First-principles data

1. amorphous SiO2 with 4.1×10¹⁴ OH/cm², reaction Ru(tmm)(CO)3 → Ru(tmm)(CO)2* + CO (Ru(tmm)(CO)3 = tricarbonyl(trimethylenemethane)ruthenium) at a full inhibitor layer of trimethoxy(phenyl)silane (bound by SiPh(OMe)3 + H* → SiC8H11O2* + CH4O; 2.1 per nm²), less one molecule per cell,, 1.45 nm² surface unit cell: r²SCAN+rVV10 (remark: an unconfirmed saddle; one patch of a glass that a learned potential made; the reference layer relaxed to a lower form; the slab has a lower form) transition-state Bader charge of the reacting O atom -1.49 e, transition-state Bader charge of the reacting Ru atom 0.88 e, transition-state Bader charge of the reacting C atom 1.16 e
2. amorphous Al2O3 with 7.2×10¹⁴ OH/cm², reaction O-H* + MoO2Br2 → O-MoO2Br* + HBr at a full inhibitor layer of bis(dimethylamino)dimethylsilane (bound by SiMe2(NMe2)2 + H* → SiC4H12N* + C2H7N; 1.8 per nm²), 1.11 nm² surface unit cell: r²SCAN+rVV10 (remark: an unconfirmed saddle; one patch of a glass that a learned potential made; the slab has a lower form) transition-state Bader charge of the reacting O atom -1.30 e, transition-state Bader charge of the reacting H atom 0.20 e, transition-state Bader charge of the reacting Mo atom 2.55 e, transition-state Bader charge of the reacting Br atom -0.19 e
3. amorphous HfO2 with 6.7×10¹⁴ OH/cm², reaction HfCp2Me2 → Hf(C5H5)2Me* + Me* (HfCp2Me2 = bis(cyclopentadienyl)dimethylhafnium), 1.19 nm² surface unit cell: r²SCAN+rVV10 (remark: one patch of a glass that a learned potential made) transition-state Bader charge of the reacting O atom -1.30 e, transition-state Bader charge of the reacting C atom -0.56 e